Simulation summary

Ag2ZnIn (space group R3m) / PET-MAD-S 1.6 (machine-learned potential) / min. optical phonon freq. at Γ (imag. as negative): 79.66 cm-1
trigonal HfTi2S6 (space group P-31m) / rVV10 / theoretical band gap: 0.2 eV
fcc Cu, ε = +2% along [001], all other strain components zero / r2SCAN / ρ(300 K): 2 micro-ohm cm [lab value: unstrained Cu (fcc, Fm-3m): resistivity 1.72 μΩ cm (293 K)]
tetragonal Hf5Co (space group P4/mmm) / LDA (VWN) / average DOS within approximately ±0.2 eV of the Fermi level: 1.090 states/eV per atom
RbK3I4Br2Cl2 (space group P1) / PET-MAD-S 1.6 (machine-learned potential) / V/N: 40 A^3/atom
monoclinic ordered In0.5Al0.5Se (space group C2/c) / r2SCAN / V/N: 27 A^3/atom
tetragonal Zr2TiAg (space group P4_2/mmc) / WC (remark: doubtful: it includes the strain energy of another functional's geometry) / E_form: 0.0 eV per atom
rhombohedral CaHgBr2 (space group R-3m) / MS-PBEl (remark: doubtful: it relaxed to a cell whose proportions differ from the given one's by over 8%) / m_e*: 0.57 m_0
orthorhombic W2RuCu (space group Cmmm) / HSE06 (remark: doubtful) / mean magnitude of the group velocity on the Fermi surface: 6.280 10⁵ m/s
tetragonal FeNiZn2 (space group P4/mmm) / SevenNet-0 (machine-learned potential) (remark: doubtful: it relaxed to a cell whose proportions differ from the given one's by over 8%) / c44: 63.54 GPa / Voigt-Reuss-Hill Poisson ratio ν_VRH: 0.354 / v_L (polycrystal): 4.848 km s⁻¹ / isotropic aggregate V_S: 2.302 km s⁻¹ / Debye temperature Θ_D from the average sound velocity: 332.5 K
hexagonal AgCuGa2O4 (space group P-6m2) / r²SCAN-L (remark: doubtful) / reciprocal of the direction-averaged inverse hole effective mass: 5.094 m_0
tetragonal Zr4Al (space group I4/m) / r2SCAN (remark: doubtful) / ρ(300 K): 110 micro-ohm cm
trigonal Cd5HgSe4Te2 (space group P3m1) / Stillinger-Weber (force field) / B_0: 48 GPa
tetragonal ordered Cs1.5Rb0.5S (space group P-4m2) / PBEsol / min. optical phonon freq. at Γ (imag. as negative): 37.96 cm-1 / mean clamped-ion dielectric constant: 3.560 / polarization-averaged long-wavelength refractive index: 1.887 / refractive index difference n_e − n_o: 0.000
orthorhombic NbMo2In9 (space group Fmmm) / HSE06 / theoretical band gap: 0.0 eV
tetragonal Ti2Ru3Al (space group P4/mmm), +1.2% equibiaxial strain in (001) / LDA / theoretical band gap: 0.0 eV